[ωB97M-V//ωB97X-D3(BJ)] the gas-phase dissociative ionization e⁻ + SnF2Br → SnFBr⁺ + F + 2 e⁻ (remark: not checked against measurements): thermodynamic energy threshold E_thr at 0 K = 12.92 eV
[B3LYP-D4/C-PCM] B–O hydrolysis assisted by H2SO4(aq) in borosilicate glass modeled as the B(OH)2–OSi(OH)3 cluster, associative mechanism, 3 additional explicit waters, preformed etchant complex at 1 mol/L (remark: this method missed its lab check): ΔG(lower → upper point) at T = 25 °C using the barrier-determining pair from ωB97M-V = 41.9 kJ mol⁻¹
[harmonic transition-state theory on optB88-vdW//rev-vdW-DF2] F atom transfer from adsorbed SiCl2F to the Si-terminated Mo5Si3(110) surface, leaving SiCl2* (remark: the same calculation in rev-vdW-DF2 missed its lab check on barriers): 200 °C forward rate constant, log10(k/s⁻¹) = 6.7, 300 °C forward rate constant, log10(k/s⁻¹) = 7.8, 400 °C forward rate constant, log10(k/s⁻¹) = 8.6, log10 of the reverse rate constant in s⁻¹ at 300 °C, per site at unit coverages = 7.2
[collision theory for hard spheres 5 Å across] the gas-phase insertion GeCl4 + SiH2 → GeCl3SiH2Cl (remark: not checked against measurements; no saddle was found, and the real rate may be far lower; may be far slower at low pressure): log10 of an upper limit on the rate constant (cm³ molecule⁻¹ s⁻¹) at 100 °C in the high-pressure limit = -9.4, log10 of an upper limit on the rate constant (cm³ molecule⁻¹ s⁻¹) at 200 °C in the high-pressure limit = -9.3, log10 of an upper limit on the rate constant (cm³ molecule⁻¹ s⁻¹) at 300 °C in the high-pressure limit = -9.3, log10 of an upper limit on the rate constant (cm³ molecule⁻¹ s⁻¹) at 400 °C in the high-pressure limit = -9.2